{"formula": "NiAs-type ScTe", "sg": "P63/mmc", "xc": "r²SCAN+rVV10", "density of states within about 0.2 eV of the Fermi energy [states/eV per atom]": 0.715, "mean Fermi speed [10⁵ m/s]": 3.609}
{"formula": "CaIrNiSi2", "sg": "No. 119", "xc": "vdW-DF2", "lowest optical-branch frequency at the BZ center (negative for an imaginary mode) [1/cm]": 127.8}